Calculated properties

Formula & Space group & Functional & Energy relative to the composition-weighted average of BAs and GaAs in their P63mc forms [meV per atom] \\
\hline
GaB2As3 & Cmc21 & MACE-MPA-0 (machine-learned potential) & 174.2 \\